Simulation summary

crystal, space group, system, theory, total spin moment per cell [μB], max. atomic spin moment ms [μB]
Ca₆SnGeO₂, "Fm-3m, no. 225", "Sb(Ge), 1 of 4 replaced", HSE03, 1, 0.028